Computed values

NaHg₂O₂Br [#180] by r²SCAN => enthalpy of formation -0.91 eV atom⁻¹
CeI₂Br₆ [#15] by r²SCAN+rVV10 => I-site V_zz 176 ×10²¹ V/m², I quadrupolar asymmetry parameter η_Q 0.00, magnitude of e²qQ/h at the I site 2930 MHz, highest I NQR frequency 879 MHz